Computed values

At the HSE06 level, a Ge-for-Se substitution (Ge_{Se}) in clausthalite (PbSe) (remark: this charge state isn't settled) shows a nearest-neighbour Ge–Se distance, charge state +4 of 2.51 Å, a Ge off-site displacement, q = +4 of 2.41 Å, a nearest-neighbour Ge–Pb distance, charge state -2 of 2.88 Å and a Ge off-site displacement, q = -2 of 0.00 Å.